Computed values

RPBE//r2SCAN+rVV10 predicts that the removal of one surface atom as SiI2(g) on Si(110), H-capped at every top Si atom, with I in place of 7.2 H per nm² (1.25 nm² supercell) (remark: not checked against measurements; a rebuilt layer, which a real surface needn't reach; an upper bound) has a removal energy of the most easily removed site found, with surface species providing any ligands of 1.93 eV.
RPBE//r2SCAN+rVV10 gives the removal of one surface atom as GeF2(g) on (2×1)-reconstructed Ge(100) with one Cl on every dimer atom after Cl→F exchange of 6.3 per nm² (1.28 nm² supercell) (remark: not checked against measurements; an upper bound) a removal energy of the most easily removed site found, with surface species providing any ligands of 1.34 eV.
RPBE//r2SCAN+rVV10 predicts that the removal of one surface atom as AgH(g) on clean Ag(111) surface after uptake of 20.8 H atoms/nm² (0.86 nm² supercell) (remark: not checked against measurements; a rebuilt layer, which a real surface needn't reach; an upper bound) has a removal energy of the most easily removed site found, with surface species providing any ligands of 1.73 eV.
HSE06//r2SCAN+rVV10 predicts that the removal of one surface atom as SiI(g) on initially bare 4H-SiC(11-20), after adsorbing 1.9 I per nm² (1.07 nm² cell) (remark: not checked against measurements; an upper bound) has a removal energy of the most easily removed site found, with surface species providing any ligands of 8.50 eV.
r2SCAN+rVV10 gives the removal of one surface atom as WO2F2(g) on initially bare m-WO₃(001) after substitution of 2.8 O/nm² by 2 F per O removed (1.08 nm² supercell) (remark: not checked against measurements; an upper bound) a removal energy of the most easily removed site found, with surface species providing any ligands of 3.97 eV.
HSE06//r2SCAN+rVV10 gives the removal of one surface atom as TiBr4(g) on HBr-adsorbed anatase TiO₂(001) (5.5 HBr/nm², initially bare) (1.28 nm² supercell) (remark: not checked against measurements; a rebuilt layer, which a real surface needn't reach; an upper bound; the starting surface has a lower form) a removal energy of the most easily removed site found, with surface species providing any ligands of 1.94 eV.
rev-vdW-DF2//r2SCAN+rVV10 gives the removal of one surface atom as Zr(g) on initially bare ZrN(100) after substitution of 2.4 N/nm² by O (0.84 nm² supercell) (remark: not checked against measurements; an upper bound) a removal energy of the most easily removed site found, with surface species providing any ligands of 8.15 eV.
HSE06//r2SCAN+rVV10 predicts that the removal of one surface atom as NH3(g) on (0001)-oriented GaN with OH (θ = 0.75) and H₂O (θ = 0.25) preadsorbed on separate top Ga atoms, plus HCl adsorbed at an areal density of 5.7 × 10¹⁴ cm⁻² (1.05 nm² supercell) (remark: not checked against measurements; a rebuilt layer, which a real surface needn't reach; an upper bound; the polar slab has an unscreened field; the starting surface has a lower form) has a removal energy of the most easily removed site found, with surface species providing any ligands of 1.27 eV.
HSE06//r2SCAN+rVV10 gives the removal of one surface atom as CO2(g) on diamond(100)-(2×1), with one H on each dimer atom, after adsorbing 2.0 O per nm² (1.01 nm² supercell) (remark: not checked against measurements; a rebuilt layer, which a real surface needn't reach; an upper bound) a removal energy of the most easily removed site found, with surface species providing any ligands of 2.23 eV.
r2SCAN+rVV10 gives the removal of one surface atom as H2O(g) on (110) surface of rutile SnO₂, bare before adsorption, with 14.0 H per square nanometre (1.29 nm² supercell) (remark: not checked against measurements; a rebuilt layer, which a real surface needn't reach; an upper bound; electrons probably enter the slab's conduction band, so it's sensitive to the cell and method; sensitive to the slab's thickness) a removal energy of the most easily removed site found, with surface species providing any ligands of 0.82 eV.
rev-vdW-DF2//r2SCAN+rVV10 predicts that the removal of one surface atom as GaCl(g) on GaAs(110) (initially clean) + 2.2 HCl(ads) per nm² (1.35 nm² supercell) (remark: not checked against measurements; an upper bound) has a removal energy of the most easily removed site found, with surface species providing any ligands of 2.19 eV.
rev-vdW-DF2//r2SCAN+rVV10 predicts that the removal of one surface atom as ZrBr4(g) on rearranged bare monoclinic ZrO₂(001) after adsorption of 8.4 HBr/nm² (1.07 nm² supercell) (remark: not checked against measurements; a rebuilt layer, which a real surface needn't reach; an upper bound) has a removal energy of the most easily removed site found, with surface species providing any ligands of 2.63 eV.
rev-vdW-DF2//r2SCAN+rVV10 predicts that the removal of one surface atom as Ni(g) on initially clean NiSi(010) (Pnma setting, b the shortest axis) after adsorption of 0.9 S/nm² (1.13 nm² supercell) (remark: not checked against measurements; a rebuilt layer, which a real surface needn't reach; an upper bound; the starting surface has a lower form) has a removal energy of the most easily removed site found, with surface species providing any ligands of 6.10 eV.
RPBE//r2SCAN+rVV10 predicts that the removal of one surface atom as NF3(g) on initially bare NbN(100) after substitution of 7.7 N per nm², each by 3 F (0.78 nm² supercell) (remark: not checked against measurements; a rebuilt layer, which a real surface needn't reach; an upper bound; r2SCAN+rVV10's magnetism here may be an artefact; the slab may be too thin) has a removal energy of the most easily removed site found, with surface species providing any ligands of 11.90 eV.
rev-vdW-DF2//r2SCAN+rVV10 predicts that the removal of one surface atom as Au(g) on clean Au(111) surface after uptake of 1.1 O atoms/nm² (0.87 nm² supercell) (remark: not checked against measurements; an upper bound) has a removal energy of the most easily removed site found, with surface species providing any ligands of 4.21 eV.
HSE06//r2SCAN+rVV10 gives the removal of one surface atom as H2O(g) on F-bearing fluorinated hexagonal La₂O₃(0001), restructured, after 1.7 HF/nm² have adsorbed (1.20 nm² supercell) (remark: not checked against measurements; a rebuilt layer, which a real surface needn't reach; an upper bound) a removal energy of the most easily removed site found, with surface species providing any ligands of 1.28 eV.
RPBE//r2SCAN+rVV10 predicts that the removal of one surface atom as CuCl(g) on initially bare Cu2O(111), after adsorbing 14.5 HCl per nm² (1.24 nm² cell) (remark: not checked against measurements; a rebuilt layer, which a real surface needn't reach; an upper bound) has a removal energy of the most easily removed site found, with surface species providing any ligands of 0.77 eV.
RPBE//r2SCAN+rVV10 gives the removal of one surface atom as Ir(g) on initially bare Ir(100), after adsorbing 6.8 Cl per nm² (1.18 nm² cell) (remark: not checked against measurements; an upper bound) a removal energy of the most easily removed site found, with surface species providing any ligands of 6.80 eV.